diffusion of the pair of substitutional Cu and a vacancy on Ta sites along the (11-22) twin boundary in WC-type TaN
functional: DFT (PBEsol)
remark: not checked against measurements; not relaxed in its magnetic state
segregation energy from the same defect in bulk TaN (negative if bound): -3.07 eV